First-principles data

According to GGA-PBEsol, cubic CuPd [Pm-3m] (under uniaxial tension along [111], all other stress components relaxed) (remark: not checked against measurements; in r2SCAN an instability sets in before the peak) has an ε_eng at peak tensile stress of 20 %.

At the RPBE level, hexagonal vanadium aluminum carbide (V2AlC) [P63/mmc] (MAX-phase structure under uniaxial tensile stress along [10-10], lateral and shear stresses relaxed to zero) (remark: not checked against measurements) shows an ε_eng at peak tensile stress of 25 %.

According to r²SCAN, cubic potassium tantalate (KTaO3) [Pm-3m] (cubic perovskite, uniaxial tensile stress along [110], all other stress components zero) (remark: not checked against measurements; run without spin, though a magnetic state lies lower at the highest stress; in r2SCAN an instability sets in before the peak) has an ε_eng at peak tensile stress of 37.5 %.

According to RPBE, hexagonal beryllium (Be) [P63/mmc] (under uniaxial tension along [2-1-10], all other stress components relaxed) (remark: not checked against measurements) has an ε_eng at peak tensile stress of 13.7 %.

At the GGA-PBEsol level, RhSi [P213] (B20 structure, in tension along [100], other stresses relaxed) (remark: not checked against measurements) shows an ε_eng at peak tensile stress of 6.2 %.

According to r²SCAN, Y2O3 [Ia-3] (bixbyite-type structure, in tension along [100], other stresses relaxed) (remark: not checked against measurements; in r2SCAN an instability sets in before the peak) has an ε_eng at peak tensile stress of 21.2 %.

According to GGA-PBEsol, cubic hafnium nitride (HfN) [Fm-3m] (under uniaxial tension along [111], all other stress components relaxed) (remark: not checked against measurements; in r2SCAN an instability sets in before the peak) has an ε_eng at peak tensile stress of 42.5 %.